crystal & symmetry & case & functional & remark & result \\
\hline
Ti(NMe2)4 adsorbed on bare amorphous InGaZnO4 & - & coverage 0.86 per nm², reacted: split into TiC6H18N3 (on O and Zn) and C2H6N (on Ga), 1 Ti-N bond opened & RPBE-D3//r2SCAN+rVV10 & not checked against measurements; one small patch, and a learned potential made the glass; other products may be lower & energy of reactive adsorption from the gas phase, negative for exothermic adsorption -3.33 eV \\
TiBr4 adsorbate on the Si termination of TiSi2(111) (C54 structure) with an existing chlorine adlayer of 10.3 atoms nm⁻² & - & lateral cell area: 1.36 nm² & rev-vdW-DF2 & the surface itself rearranges; the layer rearranges into a lower form than its reference; it may split as it lands; the layer has a lower arrangement that the search missed; may include a further rebuilding of the surface & length of the Ti–Br bond in the adsorbed state 2.33 Å \\
polar Pca2₁ HfO2 containing B on 6.25% of cation sites together with compensating O-site vacancies on 1.56% of O sites & - & zero pressure, one Hf30B2O63 SQS & r2SCAN+rVV10 & - & mean Bader charge on B atoms 2.42 e; mean Bader charge on Hf atoms 2.73 e; mean Bader charge on O atoms -1.38 e \\
diamond cubic Si & Fd-3m & C on Si's site next to interstitial F, charge +1, atom: C with 4 Si at 1.93 to 2.04 Å, part of the defect & HSE06 ΔSCF on r2SCAN geometries & such values missed their lab check; one k-point can split like atoms by about 0.3 eV & ΔE_B(C 1s) relative to C_Si (q = 0) 0.31 eV \\
O–H⁺ bonded proton at the (100)-plane 180° domain wall in Pca2₁ orthorhombic HfO2 & - & with the tetragonal pattern reversed and the polar layers in register, charge +1, defect at (0.25, 0.75, 0.25) of the non-polar parent's cell, 3-fold O site, one defect per 51 Å² of wall, wall moving with oxygen crossing the cation plane & HSE06 on r2SCAN+rVV10 geometries & not checked against measurements; uncorrected for its images' field, which can attract the wall & barrier to the wall stepping through the defect in the more favourable direction 0.006 eV; barrier to the wall stepping through the defect in the less favourable direction 0.234 eV; overall DW propagation barrier across the defect site (easier direction) 0.484 eV; E_a for domain-wall motion past the defect (overall, hard direction) 0.489 eV \\
gas-phase protolysis Pt(CH3)2(cod) + N2H4 → Pt(NH2NH)(CH3)(cod) + CH4 & - & cod: 1,5-cyclooctadiene & r2SCAN-D4//ωB97X-D3(BJ) & the same calculation in ωB97M-V missed its lab check on transition metals' reaction enthalpies & ΔH_r(T = 298 K) -43.0 kJ/mol \\
gaseous RuF3(OH) & - & name: trifluoro(hydroxo)ruthenium & PBE0-D3(BJ)//ωB97X-D3(BJ) & not checked against measurements & anion vertical detachment energy 3.95 eV \\
CH3CHCHC(CH3)O(ads) on Mo(110) & - & - & detailed balance with unit sticking on RPBE//rev-vdW-DF2 & the same calculation in rev-vdW-DF2 missed its lab check on binding energies & log10(k_des/s⁻¹) at 200 °C 5.7; log10(k_des/s⁻¹) at 300 °C 8.1; log10(k_des/s⁻¹) at 400 °C 9.8 \\
InBr3(cr) & - & layered, space group C2/m, Z = 2 per primitive cell & PBE0-D4//rev-vdW-DF2 & the same calculation in rev-vdW-DF2 missed its lab check on differences between like compounds; melting and decomposition are ignored; the volume may be wrong, to judge by measurements & log10 of the 25 °C saturation vapor pressure in Pa -10.2; log10 of the 200 °C saturation vapor pressure in Pa -0.8; log10 of the 250 °C saturation vapor pressure in Pa 0.7; log10 of the 300 °C saturation vapor pressure in Pa 2.1; T_sub(P_vap = 1 Torr) 576 K \\
gaseous HfHF & - & name: fluorohydridohafnium & binary-encounter-Bethe (BEB) theory on Hartree-Fock orbitals with an ωB97M-V threshold & not checked against measurements; Hartree-Fock's electronic state may differ from DFT's; spin-contaminated & total ionisation cross section σ_ion for 8 eV electrons 0.191 Å²; total ionisation cross section σ_ion for 10 eV electrons 0.902 Å²; total ionisation cross section σ_ion for 12 eV electrons 1.52 Å²; total ionisation cross section σ_ion for 15 eV electrons 2.55 Å²; total ionisation cross section σ_ion for 20 eV electrons 3.87 Å²; total ionisation cross section σ_ion for 30 eV electrons 5.46 Å² \\
interstitial F in amorphous In-Ga-Zn oxide (In:Ga:Zn = 2:1:3) & - & at a site where it rests at charge -1 as a fluoride ion, with F bonded to In at 2.15 Å, In at 2.17 Å, In at 2.62 Å, Fermi level at the conduction band minimum, against ½F2 & HISS & a learned potential made the glass; not checked against measurements; one site in one model & E_f (q = -1) -4.08 eV \\
α-cristobalite SiO2 (101) with silanol number α_OH = 4.9 nm⁻² (single silanols) & - & surface O atom (bonded to Si, and to Zr of the adsorbate; 0.3 Å below the adsorbate-free surface's top heavy atom) beside the adsorbed product of the step O-ZrCl3* + NH3 → O-ZrCl2(NH2)* + HCl (earlier: ZrCl4 binds at O-H and loses Cl as HCl), adsorbed at a surface density of 0.61 × 10¹⁴ per cm² & r2SCAN+rVV10 & the product may have lower forms & bond distance R(O–Si) 1.62 Å; bond length between surface O and adsorbate Zr 1.94 Å \\